Simulation summary

Compound, Symmetry, Theory, Remark, Mixing enthalpy with respect to Cmc21 IF3 and Cmc21 ClF3 [meV per atom]
IClF6, #8, LDA, doubtful, 15.53